First-principles data

We ran DFT-r2SCAN on the point defect Ge(As) (site 2 of 3) in AlAsInP in Pm, No. 6 (1 out of 6) (remark: doubtful) and found that its total magnetic moment per cell is 0.407 Bohr magnetons and its maximum spin magnetic moment on a single atom is 0.074 Bohr magnetons. When a neutral Li interstitial in YNbO4 in P21 (24-atom cell) is calculated with DFT-r2SCAN, the total magnetic moment per cell is 1 Bohr magnetons and the maximum spin magnetic moment on a single atom is 0.422 Bohr magnetons. When a (100)-oriented surface of VCoNiSi₆ (vanadium cobalt nickel silicide) in I4mm, No. 107 (thickness t = 3.6 Å) is calculated with DFT-r2SCAN, the electronic density of states near the Fermi level (within about 0.2 eV) is 0.440 states/eV per atom. We ran HSE06@PBE on a (10-10)-oriented surface of 4H-CSi (H-passivated thin film, t = 8.0 Å) and found that its E_vac − E_VBM is 5.62 eV.